{"compound": "barium strontium titanium oxide Ba2SrTi3O9", "space_group": "P4mm", "method": "PBEsol", "lattice parameter a [angstrom]": 3.939, "unit-cell edge length c [angstrom]": 11.96}
{"compound": "TiSn2S3Se3", "space_group": "P3m1", "method": "PBE+D3(BJ)", "lattice parameter a [angstrom]": 3.660, "unit-cell edge length c [angstrom]": 17.60}
{"compound": "Cu", "method": "PBE", "lattice parameter a [angstrom]": 3.633, "mass density [g/cm3]": 8.799, "mean nearest-neighbour (NN) spacing [angstrom]": 2.569, "mean bond length at the Cu site for 12-fold coordination [angstrom]": 2.569, "experimental value": "a = 3.615 Å (polycrystal, electropolished, commercial-purity copper M1, X-ray diffraction), density = 8.9 g/cm³ (fcc)"}
{"compound": "AsSbSnZn", "space_group": "R3m", "method": "PBEsol", "lattice parameter a [angstrom]": 4.258, "unit-cell edge length c [angstrom]": 21.19}